Simulation summary

Task: estimate the r²SCAN result for Tl2InBr4Cl in I4mm (on the lattice of Cs2InBr4Cl).
Answer: average nearest-neighbour interatomic distance 2.757 Å and average distance from the Tl site to its 10 nearest neighbors 3.892 Å

Task: estimate the HSE06+D3 result for SiBr₃ in R-3, No. 148 (on the lattice of SiI3).
Answer: average nearest-neighbour interatomic distance 2.201 Å and mean first-shell distance ⟨R⟩ for the Br site 2.201 Å

Q: What does HSE06 give for In₅AlP₆ in Pm, No. 6 (on the lattice of In5AlAs6)?
A: The average nearest-neighbour interatomic distance is 2.572 Å and the average distance from the P site to its 4 nearest neighbors is 2.612 Å.

Task: estimate the r²SCAN result for Ta₂Zn₂C in R-3m, No. 166 (on the lattice of Ta2Au2C).
Answer: average nearest-neighbour interatomic distance 2.433 Å and average distance from the Zn site to its 13 nearest neighbors 3.019 Å

Q: What does r²SCAN give for Zr₂Ag₂Mg₃Sn in Fmmm, No. 69 (on the lattice of Zr2Ag2In3Sn)?
A: The average nearest-neighbour interatomic distance is 3.045 Å and the average distance from the Mg site to its 12 nearest neighbors is 3.090 Å.

Q: What does HSE06 give for Rb₂HfCl₄Br₂ in C2/m, No. 12 (on the lattice of Cs2HfCl4Br2)?
A: The average nearest-neighbour interatomic distance is 2.734 Å and the average distance from the Rb site to its 12 nearest neighbors is 3.848 Å.

Task: estimate the r²SCAN result for K₂TiN₂ in P-3m1, No. 164 (+2.4% biaxial strain in the (0001) plane, other dimensions held).
Answer: average nearest-neighbour interatomic distance 2.337 Å, d_min(K–first shell) 2.623 Å and maximum first-shell K–neighbour separation r_max 2.623 Å

Task: estimate the HSE06 result for Ag₂HfSeO₆ in Fm-3m, No. 225.
Answer: average nearest-neighbour interatomic distance 1.996 Å, lattice constant a 7.675 Å and average distance from the Se site to its 6 nearest neighbors 1.781 Å

Task: estimate the HSE06 result for ZnMn2TiO6 in R3 (+1.5% biaxial strain in the (0001) plane, other dimensions held).
Answer: average nearest-neighbour interatomic distance 1.931 Å, d_min(Mn–first shell) 1.899 Å and maximum first-shell Mn–neighbour separation r_max 2.301 Å

Task: estimate the r²SCAN result for YLuSi₂O₇ in C2, No. 5 (on the lattice of YLuGe2O7).
Answer: average nearest-neighbour interatomic distance 1.769 Å and average distance from the Si site to its 4 nearest neighbors 1.655 Å

Q: What does HSE06 give for SrSO in Imm2, No. 44 (on the lattice of CaSO)?
A: The average nearest-neighbour interatomic distance is 1.869 Å and the average distance from the Sr site to its 2 nearest neighbors is 2.326 Å.

Q: What does r²SCAN give for TaNb₅C₆ in Amm2, No. 38 (on the lattice of TaNb5N6)?
A: The average nearest-neighbour interatomic distance is 2.227 Å and the average distance from the C site to its 6 nearest neighbors is 2.230 Å.